Relaxed structures from a DFT study of these cases:
- solid Ga(C13H25N2)(C4H9)2 (C13H25N2 has SMILES CC(=CC(C)=NC(C)(C)C)[N-]C(C)(C)C, C4H9 has SMILES [CH2-]C(C)C); molecular crystal, hypothetical packing copied from the Al analogue
- gaseous Ga(C13H25N2)(C4H9)2 (C13H25N2 has SMILES CC(=CC(C)=NC(C)(C)C)[N-]C(C)(C)C, C4H9 has SMILES [CH2-]C(C)C); hypothetical packing copied from the Al analogue

They can include metastable forms, forms that only their symmetry keeps from distorting, and reference structures, such as a clean host or a free molecule. Many lattices were held, and may come from another functional.

The crystal (Ga(C13H25N2)(C4H9)2), relaxed in rev-vdW-DF2 with the lattice free:
{"group": "P2_1/c", "cell": {"a": 9.788, "b": 25.029, "c": 9.06, "beta": 102.78}, "sites": [["C", "4e", 0.0072, 0.6798, 0.9681], ["C", "4e", 0.0332, 0.6511, 0.8275], ["C", "4e", 0.0557, 0.6453, 0.3658], ["C", "4e", 0.0702, 0.0621, 0.2182], ["C", "4e", 0.078, 0.5857, 0.3359], ["C", "4e", 0.0986, 0.2252, 0.5803], ["C", "4e", 0.1194, 0.0179, 0.6849], ["C", "4e", 0.1436, 0.7009, 0.0709], ["C", "4e", 0.1544, 0.5615, 0.4879], ["C", "4e", 0.1828, 0.5349, 0.1512], ["C", "4e", 0.2599, 0.53, 0.0369], ["C", "4e", 0.3249, 0.1431, 0.9817], ["C", "4e", 0.3446, 0.5654, 0.974], ["C", "4e", 0.3874, 0.1224, 0.5461], ["C", "4e", 0.3975, 0.54, 0.8449], ["C", "4e", 0.3993, 0.6729, 0.8046], ["C", "4e", 0.4262, 0.6576, 0.3693], ["C", "4e", 0.4441, 0.121, 0.1059], ["C", "4e", 0.4736, 0.6505, 0.9604], ["C", "4e", 0.477, 0.0634, 0.0686], ["C", "4e", 0.4849, 0.1995, 0.4359], ["Ga", "4e", 0.2782, 0.6453, 0.1792], ["H", "4e", 0.001, 0.1487, 0.0423], ["H", "4e", 0.0079, 0.1648, 0.2349], ["H", "4e", 0.0103, 0.0222, 0.6202], ["H", "4e", 0.0408, 0.1503, 0.4675], ["H", "4e", 0.0541, 0.2443, 0.1438], ["H", "4e", 0.0659, 0.1356, 0.742], ["H", "4e", 0.0742, 0.0184, 0.213], ["H", "4e", 0.078, 0.6789, 0.7561], ["H", "4e", 0.0908, 0.5671, 0.5732], ["H", "4e", 0.1062, 0.6173, 0.8574], ["H", "4e", 0.1143, 0.0748, 0.3356], ["H", "4e", 0.1178, 0.7279, 0.1575], ["H", "4e", 0.119, 0.0233, 0.8048], ["H", "4e", 0.1249, 0.245, 0.4813], ["H", "4e", 0.1386, 0.0779, 0.1467], ["H", "4e", 0.1548, 0.6673, 0.402], ["H", "4e", 0.1766, 0.5186, 0.4814], ["H", "4e", 0.1796, 0.0511, 0.6513], ["H", "4e", 0.1968, 0.2109, 0.6549], ["H", "4e", 0.198, 0.7263, 0.0017], ["H", "4e", 0.2323, 0.1166, 0.9615], ["H", "4e", 0.2533, 0.0097, 0.4869], ["H", "4e", 0.2549, 0.5821, 0.5282], ["H", "4e", 0.2914, 0.183, 0.0113], ["H", "4e", 0.3063, 0.1527, 0.5473], ["H", "4e", 0.3153, 0.7006, 0.8169], ["H", "4e", 0.3251, 0.5082, 0.7933], ["H", "4e", 0.352, 0.6417, 0.7241], ["H", "4e", 0.3524, 0.0975, 0.4443], ["H", "4e", 0.3589, 0.1468, 0.8737], ["H", "4e", 0.3789, 0.6542, 0.469], ["H", "4e", 0.3832, 0.0379, 0.0556], ["H", "4e", 0.3938, 0.0971, 0.6464], ["H", "4e", 0.4055, 0.1193, 0.2119], ["H", "4e", 0.4068, 0.5683, 0.7557], ["H", "4e", 0.4182, 0.1884, 0.3259], ["H", "4e", 0.4235, 0.7217, 0.0828], ["H", "4e", 0.4243, 0.2269, 0.4917], ["H", "4e", 0.4399, 0.5457, 0.3428], ["H", "4e", 0.4596, 0.6997, 0.3676], ["H", "4e", 0.475, 0.6952, 0.7544], ["H", "4e", 0.4883, 0.5616, 0.5393], ["H", "4e", 0.4988, 0.0214, 0.6149], ["N", "4e", 0.1648, 0.5809, 0.2189], ["N", "4e", 0.3775, 0.6149, 0.0243]]}

A free molecule (21 C, 1 Ga, 43 H and 2 N atoms), relaxed in rev-vdW-DF2:
67
pbc="F F F"
H 2.937 0.859 -1.653
H 0.636 3.036 -2.892
H 1.027 1.573 -3.814
H 2.276 2.368 -2.838
H 3.859 -1.722 0.363
H 4.155 -0.059 0.899
H 4.236 -0.465 -0.826
H -2.35 -3.499 -3.295
H -3.489 -2.972 -2.026
H -2.244 -4.187 -1.653
H 0.063 -2.771 -3.225
H 0.264 -3.459 -1.598
H 0.685 -1.754 -1.901
H -0.048 3.522 1.476
H 1.087 2.272 0.904
H 1.46 3.216 2.368
H -1.377 3.128 3.69
H 0.183 2.865 4.514
H -1.102 1.63 4.609
H -1.654 3.267 -0.242
H -2.397 3.761 -1.786
H -0.626 3.746 -1.604
H -1.058 2.37 -3.884
H -2.726 1.845 -3.632
H -1.423 0.636 -3.685
H -3.014 0.105 -1.639
H -3.708 1.738 -1.571
H -2.872 1.086 -0.153
H 2.583 -3.174 0.503
H 0.851 -3.501 0.694
H 1.98 -3.883 2.021
H 0.074 -0.964 3.293
H 0.404 -2.704 3.43
H -0.649 -2.115 2.134
H 2.615 -0.287 3.014
H 3.655 -1.611 2.424
H 2.522 -1.904 3.747
H -1.711 -1.258 -2.403
H 0.674 0.955 2.986
H -1.327 -2.691 0.28
H -2.709 -1.663 -0.08
H -1.913 1.744 1.543
H -1.785 0.35 2.608
C 2.018 0.59 -1.135
C 0.872 1.213 -1.683
C 2.229 -0.307 -0.061
N -0.372 1.021 -1.246
N 1.267 -0.76 0.742
C 1.212 2.106 -2.868
C 3.697 -0.671 0.106
C -2.445 -3.262 -2.222
C -0.033 -2.55 -2.149
C 0.647 2.73 1.804
C -0.62 2.366 3.946
C -1.55 3.219 -1.335
C -1.681 1.65 -3.343
C -2.856 1.119 -1.25
C 1.753 -3.159 1.221
C 0.252 -1.88 2.716
C 2.654 -1.366 2.796
C -1.471 -2.154 -1.799
C -0.082 1.7 2.673
C -1.563 1.75 -1.804
C 1.511 -1.765 1.833
C -1.636 -1.807 -0.309
C -1.203 0.977 1.907
Ga -0.642 -0.188 0.361
